Calculated properties

## TS3, aqueous H2O2 oxidation of In-As in In(OH)2(H2O)-AsH2 (InAs cluster model), 4 further explicit waters, etchant at 1 mol/L, multistep oxidation; at this point: In-As breaks
B3LYP-D4/C-PCM results
remark: the vibrations don't confirm a saddle
d(In–As) for the bond to the leaving group: 3.286 Å
magnitude of the imaginary wavenumber: 26 cm-1